compound & case & functional & remark & core-level C 1s binding energy (from the vacuum level of the adsorbate-free surface, calibrated to one measured line) [eV] \\
\hline
α-cristobalite SiO$_{2}$(101) surface with 4.9 single silanol groups per nm² & C atom (in a molecule with no bond to the surface; bonded to 3 H and C; one of 4 alike) of intact adsorbed SiH2(NEt2)2, surface coverage 0.61 nm⁻² & PBEsol ΔSCF on r2SCAN+rVV10 geometries & its lab check passed, but had no case like this & 290.57 \\